{"formula": "La4NiGa3", "sg": "Pmm2", "xc": "r2SCAN+rVV10", "volume [Å³/atom]": 26.0}
{"formula": "hexagonal NaBrF2", "sg": "P63/mmc", "case": "uniaxial strain ε = -1% along [0001]", "xc": "rSCAN", "volume [Å³/atom]": 17.7}
{"formula": "tetragonal Ni4Ru3Co", "sg": "P4/mmm", "xc": "MACE-MPA-0 (machine-learned potential)", "volume [Å³/atom]": 12.2}
{"formula": "hexagonal Ta2Ca4O9", "sg": "P63/m", "xc": "PBEsol", "volume [Å³/atom]": 13.7}
{"formula": "trigonal ordered AgIn0.5Ga0.5O2", "sg": "P-3m1", "xc": "r2SCAN", "volume [Å³/atom]": 13.4}
{"formula": "tetragonal BeSe", "sg": "P42/mnm", "xc": "PET-MAD-S 1.6 (machine-learned potential)", "volume [Å³/atom]": 18.0}
{"formula": "Hg2Zn3S3Se2", "sg": "R3m", "xc": "r2SCAN", "volume [Å³/atom]": 23.2}
{"formula": "tetragonal Al4NiRh3", "sg": "P4/mmm", "xc": "optB88-vdW", "volume [Å³/atom]": 13.4}